DFT results

Within DFT-PBEsol, a (11-20) slab of rhombohedral Cd3SSe4Zn2 [#160] (film 6.2 angstroms in thickness) is found to have a surface energy σ of 0.4 J m⁻².
Within DFT (r2SCAN), a (010) slab of orthorhombic Au3Bi2Mg8 [#65] (film 7.3 angstroms in thickness) is found to have a surface energy σ of 0.6 J m⁻².
Within DFT-PBEsol, the (101) surface of Pt4GaSn [P4/mmm] (13.7 Å film) is found to have a surface energy σ of 1.2 J m⁻².
Within hybrid DFT (HSE06), a (11-20) slab of rhombohedral Ba2NiP [#160] (film 6.1 angstroms in thickness) (remark: doubtful: it includes the strain energy of another functional's geometry) is found to have a surface energy σ of 0.4 J m⁻².
A (010) slab of monoclinic Ag2F4Pd [#14] (film 4.4 angstroms in thickness) was studied in DFT (LDA) (remark: doubtful: it includes the strain energy of another functional's geometry), where its surface energy σ equals 0.5 J m⁻².
A (11-20) slab of trigonal ordered GaP0.5Sb0.5 [#156] (film 10.2 angstroms in thickness) was studied in PET-OMat-S (machine-learned potential), where its surface energy σ equals 0.3 J m⁻².
Within DFT-PBEsol, a (101) slab of tetragonal Ir4Nb5Rh [#123] (film 5.6 angstroms in thickness) is found to have a surface energy σ of 3.0 J m⁻².
Within DFT (LDA), the (100) surface of Ga5P2As2Sb [C2] (13.4 Å film) (remark: doubtful: it includes the strain energy of another functional's geometry) is found to have a surface energy σ of 1.1 J m⁻².
A (001) slab of β-LiSn (film 10.7 angstroms in thickness) was studied in DFT-PBEsol, where its surface energy σ equals 0.7 J m⁻².
A (100) slab of tetragonal Ga3V5 [#119] (film 9.1 angstroms in thickness) was studied in r2SCAN+SOC (remark: doubtful: it includes the strain energy of another functional's geometry), where its surface energy σ equals 2.4 J m⁻².
The (101) surface of Cu2PSe4 [I-42m] (9.7 Å film) was studied in DFT (r2SCAN), where its surface energy σ equals 0.3 J m⁻².
Within hybrid DFT (HSE06), the (311) surface of BaBi3 [Pm-3m] (4.6 Å film) (remark: doubtful: it includes the strain energy of another functional's geometry) is found to have a surface energy σ of 0.3 J m⁻².
The (100) surface of BaRu2O6 [Pbam] (6.0 Å film) was studied in SCAN+rVV10 (remark: doubtful: it includes the strain energy of another functional's geometry), where its surface energy σ equals 1.0 J m⁻².
Within PET-MAD-S 1.6 (machine-learned potential), the (100) surface of SrPdAuSn2 [P4/nmm] (7.0 Å film) is found to have a surface energy σ of 0.8 J m⁻².
A (100) slab of orthorhombic Cu2Se3Si [#36] (film 17.2 angstroms in thickness) was studied in r2SCAN+D4 (remark: doubtful: it includes the strain energy of another functional's geometry), where its surface energy σ equals 0.3 J m⁻².
The (0001) surface of GaAlP2 [R-3m] (12.9 Å film) was studied in HSE03 (remark: doubtful: it includes the strain energy of another functional's geometry), where its surface energy σ equals 1.7 J m⁻².